DFT results

Fe2PCl (P4mm), sheet, 1 layer
functional: rev-vdW-DF2
cleavage energy: 0.44 J/m²

HgPb2SnS4 (P2/m, No. 10)
functional: r2SCAN
remark: doubtful: the cell and its end members may not have kept one structure
energy of mixing from Pb3SnS4 and Hg3SnS4 in the Cmmm structure: 30.52 meV/atom

Al2GaBNP3 (Amm2, No. 38)
functional: PBEsol
bulk modulus: 116 GPa

AlGaAs2 (P3m1)
functional: LDA
calculated band gap: 0.59 eV